Calculated properties

Within r²SCAN+rVV10, Zn at the Si position (Zn_Si) (6-fold site) in Zr₂Ni₁₂Si₇ (space group P3̄) (on 1 of 14 sublattice sites) is found to have a substitutional energy of 0.8 eV.
Neutral In on the La site (In_La) in La₃RhIn₃Si₂ (space group P31m) (supercell of 27 atoms) was studied in r²SCAN+SOC (remark: doubtful: the average over energy may be far from the value at the Fermi level itself, and can even change the other way), where its electronic DOS in a window of about ±0.4 eV centered on the Fermi energy equals 0.396 states/eV per atom.
A neutral Mg-on-Y antisite in MgY2ScC (space group P4/mmm) (40-atom cell) was studied in HISS, where its electronic DOS in a window of about ±0.4 eV centered on the Fermi energy equals 0.572 states/eV per atom.
Neutral Al on the Pt site (Al_Pt) (site 1 of 2) in Pt₃Cu₂Al₁₀ (space group I4/mmm) (supercell of 30 atoms) was studied in r²SCAN+SOC, where its electronic DOS in a window of about ±0.4 eV centered on the Fermi energy equals 0.320 states/eV per atom.
Within SOGGA, cobalt(II) fluorosulfate (space group P3̄) is found to have a net magnetic moment μ of 0.3 μB/atom.
Sc₄PdNi₂Cu (space group R3̄m) was studied in WC, where its electronic DOS in a window of about ±0.4 eV centered on the Fermi energy equals 0.723 states/eV per atom.
The neutral K vacancy (V_K) in K₂Y₄Cu₄Se₉ (space group C2/m) (supercell of 38 atoms) was studied in r2SCAN, where its calculated width of the largest electronic gap close to EF equals 1.115 eV and its calculated energy of the lowest unoccupied state relative to the highest occupied state equals 0.000 eV.
A two-dimensional (2D) nanosheet of manganese disulfide was studied in r2SCAN, where its maximum local spin moment equals 3.123 μB.